First-principles data

Calculations on silver atoms randomly occupying aluminum lattice sites in aluminium (Fm-3m, no. 225) (5.8 for every 100 atomic sites of the perfect crystal) with GGA-PBEsol yield a typical distance from Ag to the nearest Ag of 3.64 Å, a typical distance from Ag to the nearest Al of 2.83 Å and a typical distance from Al to the nearest Al of 2.83 Å.